HSE06 predicts that La-doped m-Hf₀.₂₅Zr₀.₇₅O₂ (P21/c), 6.25 cat% La, with 1.56% compensating O vacancies (stress-free, one quasi-random Zr23Hf7La2O63 cell) has a tr(ε^S)/3 (static, relative) of 19.7, a lowest eigenvalue of the clamped static dielectric tensor of 16.8, a median principal value of the static relative permittivity tensor, constant strain of 20.5 and an ε_max^S (static, largest principal value) of 21.9.
PBEsol gives scandium- and phosphorus-doped TiO₂ anatase (1 Sc and 1 P in place of titanium in 16 formula units) (lowest arrangement found, stress-free, space group P1, the ideal anatase cell's axes a ≤ b, single domain at 0 K and fixed strain) (remark: the same calculation in r2SCAN+rVV10 missed its lab check; the cell is polar, so this may be a frozen ferroelectric's response) an average total (electronic + ionic) dielectric constant of 65.4, a static εr (E ∥ a) of 81.9, a static permittivity εb of 89.5 and a static dielectric constant along c of 24.7.
HSE06 gives polar orthorhombic (space group No. 29) Hf₀.₅Zr₀.₅O₂ co-substituted with Gd (12.5% of cation sites) and Si (6.25% of cation sites) plus compensating O-site vacancies (3.12% of O sites) (stress-free, one quasi-random Hf13Zr13Gd4Si2O62 cell) (remark: the polar phase is strongly distorted; a more distorted form of the stress-free polar phase is lower) a tr(ε^S)/3 (static, relative) of 25.8, an ε11^S (static, a = long axis) of 20.8, a static relative permittivity εr along the b axis at constant strain of 25.8 and a static dielectric constant along the polar c axis at fixed strain of 30.9.
r2SCAN gives P21/c ZrO₂ with S substituting for 1.56% of the anions (stress-free, Zr32O63S cell) a tr(ε^S)/3 (static, relative) of 21.1, a lowest eigenvalue of the clamped static dielectric tensor of 17.2, a median principal value of the static relative permittivity tensor, constant strain of 22.0 and an ε_max^S (static, largest principal value) of 24.0.
PBEsol gives N-substituted m-phase Hf₀.₅Zr₀.₅O₂ (P21/c) with an anion-site N fraction of 3.12% and a compensating O-vacancy fraction of 1.56% (clamped to the polar phase's (111) plane at 0% biaxial strain, in its own lowest orientation, one quasi-random Hf16Zr16O61N2 cell) (remark: not checked against measurements; the monoclinic phase is strongly distorted) a tr(ε^S)/3 (static, relative) of 25.3, an εzz(0) at fixed strain, z along the film normal, long axis ≈55° and twofold axis ≈55° from z, z within its acute angle of 21.8, a direction-averaged optical permittivity of 5.21, a lowest eigenvalue of the clamped static dielectric tensor of 17.6, a median principal value of the static relative permittivity tensor, constant strain of 24.3 and an ε_max^S (static, largest principal value) of 34.1.
HSE06 predicts that polar orthorhombic ZrO₂ (space group Pca2_1) with 6.25% of the cations replaced by Ge and 6.25% by Ce (stress-free, one quasi-random Zr28Ge2Ce2O64 cell) (remark: the polar phase is strongly distorted; linear only in small fields) has a tr(ε^S)/3 (static, relative) of 34.2, an ε11^S (static, a = long axis) of 22.5, a static relative permittivity εr along the b axis at constant strain of 33.1 and a static dielectric constant along the polar c axis at fixed strain of 46.9.
LDA predicts that polar orthorhombic ZrO₂ (space group Pca2_1) with 3.12% of the cations replaced by Ba and 3.12% by W (stress-free, one quasi-random Zr30BaWO64 cell) has a tr(ε^S)/3 (static, relative) of 26.6, an ε11^S (static, a = long axis) of 22.8, a static relative permittivity εr along the b axis at constant strain of 29.4 and a static dielectric constant along the polar c axis at fixed strain of 27.6.
PBEsol gives Sc-doped m-ZrO₂ (P21/c), 12.5 cat% Sc, with 3.12% compensating O vacancies (clamped to the polar phase's (001) plane at -2% biaxial strain, in its own lowest orientation, one quasi-random Zr28Sc4O62 cell) (remark: not checked against measurements) a tr(ε^S)/3 (static, relative) of 18.8, a static ε^S33 in the film frame, long axis along the normal and twofold axis in the plane of 16.7, a direction-averaged optical permittivity of 5.21, a lowest eigenvalue of the clamped static dielectric tensor of 16.4, a median principal value of the static relative permittivity tensor, constant strain of 19.7 and an ε_max^S (static, largest principal value) of 20.3.